Computed values

WCuO₄ (No. 88) was studied in r²SCAN+U, where its magnetization M equals 0.00 Bohr magnetons per atom.

WZr₂Se₇ (No. 1) was studied in r²SCAN+rVV10, where its atomic volume equals 24.7 Å^3/atom.